Calculated properties

With r2SCAN meta-GGA, we obtain for an N dangling bond (backed by two Si) with added H near the interface of Si3N4 on the polar faces of Al0.25Ga0.75N (4.6 Å into the amorphous Si3N4 from interface 2, the N face, (000-1), of Al0.25Ga0.75N against Si3N4) (remark: one site in one model; a lower structure may be missing; not checked against measurements) a dissociation energy for release of a free H atom, defect charge q = 0 in both initial and final states of 4.65 eV, a binding energy relative to an isolated H atom (positive if bound) with the Fermi level at the valence band maximum of Al0.25Ga0.75N of 4.65 eV, an Eb vs. free H atom (EF = Ev + Eg/2 in Al0.25Ga0.75N, > 0 if bound) of 4.27 eV and an energy released on binding a free H atom with the Fermi level at the bottom of the Al0.25Ga0.75N conduction band of 2.82 eV.
Calculations on a Ga-site vacancy close to the SiO2/GaN(1-100) interface (6.2 Å from the interface 2 plane, in GaN, coordinated to 4 N) with HSE06 hybrid DFT (remark: one site in one model; the defect moves or rebonds away from this site) yield a spin-only total magnetic moment of the supercell, charge state +3 of 0.00 Bohr magnetons and a minimum N–N distance across the vacancy (q = +3) of 1.52 Å.
Calculations on a regular Si-O bond near the interface of SiO2-covered polar 4H-SiC faces (1.7 Å into the amorphous SiO2 from interface 1, the Si face, (0001), of 4H-SiC against SiO2, total charge 0, reaction: among the atoms of Si-O + HF, a step that breaks F-H and forms Si-F and O-H) with HISS + transition-state theory with a kT/h prefactor (remark: one path at one site in one model; a more direct path may be much lower; not checked against measurements) yield a common logarithm of the forward rate coefficient in s⁻¹, with zero-point correction, at 125 °C of -1.5 and a common logarithm of the forward rate coefficient in s⁻¹, with zero-point correction, at 400 °C of 4.6.
With DFT-LDA, we obtain for a parallel bilayer of Bi2Te3 sliding from AbCaB CaBcA to AbCaB AbCaB stacking (sites labeled bottom to top, uppercase for anions and lowercase for cations) (remark: not checked against measurements) a lattice const. (fixed to the 1L value) of 4.310 Å, a sliding barrier (out of AbCaB CaBcA stacking) of 90.86 meV per unit cell, a sliding barrier per area (out of AbCaB CaBcA stacking) of 5.649 meV/Å², a sliding barrier (out of AbCaB AbCaB stacking) of 12.70 meV per unit cell and a peak interlayer shear stress (out of AbCaB CaBcA stacking) of 1018 MPa.